{"formula": "ordered Sc0.125Al0.875N", "sg": "Cm", "case": "Cr_Al center, ordered-alloy cell, site 2a, N coordination number 4, mean interatomic distance to these N atoms 1.91 Å", "xc": "r2SCAN with HSE06 band edges", "remark": "such peaks were too low in GaN; this method missed its lab check on levels", "emission peak if radiative (hole capture at charge 0) [eV]": 2.03}
{"formula": "NHN* → N2* + H* on Ni(111)", "xc": "optB88-vdW//rev-vdW-DF2", "remark": "the same calculation in rev-vdW-DF2 missed its lab check", "activation barrier from the adsorbed reactant [eV]": 0.74}
{"formula": "P impurity in a Σ3 [1-10](112) symmetric tilt boundary of FCC Rh", "case": "interstitial impurity, 2.83 impurity atoms per nm²", "xc": "r2SCAN + Landauer transport", "remark": "this method missed its lab check on pure metals' clean boundaries; may not be converged", "specific resistance added to the clean boundary's [fΩ m²]": -0.013, "specific resistance [fΩ m²]": 0.354, "mean electron reflection probability [%]": 45.0, "Landauer conductance per area [×10¹⁵ S/m²]": 1.271}
{"formula": "O at the Σ11 (113)[1-10] symmetric tilt grain boundary in bcc Mo", "case": "A = 0.99 nm² per solute", "xc": "r2SCAN", "remark": "not checked against measurements", "free-surface segregation energy from an interstitial site in bulk Mo (negative if bound) (solute at its most stable site on either fracture surface) [eV]": -4.16}
{"formula": "ZrO2", "sg": "P4_2/nmc", "case": "Ru_Zr center", "xc": "r2SCAN", "distance from the Ru atom to its nearest neighbour, O (charge +4) [Å]": 1.83, "displacement of the Ru atom from the lattice site (charge +4) [Å]": 0.17, "distance from the Ru atom to its nearest neighbour, O (charge -1) [Å]": 2.03, "displacement of the Ru atom from the lattice site (charge -1) [Å]": 0.31, "distance from the Ru atom to its nearest neighbour, O (charge -4) [Å]": 2.03, "displacement of the Ru atom from the lattice site (charge -4) [Å]": 1.25}
{"formula": "α-quartz SiO2", "case": "Ga_i center, lowest-energy structure on the migration pathway", "xc": "r2SCAN", "remark": "not checked against measurements", "relaxation volume (charge +1, Fermi level at the valence band top) [Å³]": 30.2, "relaxation volume (charge +1, Fermi level at the conduction band bottom) [Å³]": 45.1}
{"formula": "InGaZnO4 (amorphous)", "case": "Zn atom (bonded to 5 O; to 4 O without the defect; 3.09 Å from the defect) at interstitial H (charge -1; as a hydroxyl; nearest metals Ga at 2.5 Å, Ga at 2.5 Å, Ga at 2.8 Å, Ga at 2.9 Å and In at 3.0 Å)", "xc": "r2SCAN", "remark": "not checked against measurements; a learned potential made the glass; metals trap two of the electrons, and in HSE06 such forms are almost never as stable as charge +1; includes a lasting rearrangement of the glass; without the cell's charged background, about 0.2 eV higher per unit of positive charge; with the core hole its sign may differ", "initial-state Zn 1s binding-energy shift (relative to its element's mean in the defect-free film) [eV]": -0.27, "initial-state Zn 1s binding-energy shift (relative to the same atom without the defect) [eV]": -0.17}
{"formula": "dissociation of adsorbed CH2NC into adsorbed CH2 and adsorbed CN on the Ru/Si-terminated (110) surface of CsCl-type RuSi", "xc": "RPBE//rev-vdW-DF2", "remark": "not checked against measurements", "reaction energy (each species adsorbed separately) [eV]": 0.38}